DFT results

According to HSE06, antimony replacing germanium (Sb_Ge) in beta-germanium(IV) sulfide (site multiplicity 4, Wyckoff letter e, coordinates 0.34 0.5 0.7) has a donor level (+/0) above E_v of 1.79 eV, a donor level (+/0) below E_c of 1.68 eV, an acceptor level (0/-) above E_v of 2.15 eV and an acceptor level (0/-) below E_c of 1.32 eV.